Within DFT (r2SCAN), rhombohedral ThNF (#166) (600 K) is found to have a cubic-to-harmonic force ratio in percent at classical thermal displacements of 18, a 4ph percentage of the scattering rate of heat-carrying modes of 8 and an off-diagonal contribution to lattice thermal conductivity in percent of 6. Within r2SCAN+rVV10, rhombohedral Bi2Ge3Te6 (#160) (600 K) is found to have a cubic-to-harmonic force ratio in percent at classical thermal displacements of 29, a 4ph percentage of the scattering rate of heat-carrying modes of 20 and an off-diagonal contribution to lattice thermal conductivity in percent of 19. Within DFT (r2SCAN), trigonal Al2WO6 (#162) (300 K) is found to have a cubic-to-harmonic force ratio in percent at classical thermal displacements of 11, a 4ph percentage of the scattering rate of heat-carrying modes of 2 and an off-diagonal contribution to lattice thermal conductivity in percent of 2. LaNiIO6 (P312) (at 300 K) was studied in DFT (r2SCAN), where its cubic-to-harmonic force ratio in percent at classical thermal displacements equals 14, its 4ph percentage of the scattering rate of heat-carrying modes equals 4 and its off-diagonal contribution to lattice thermal conductivity in percent equals 3.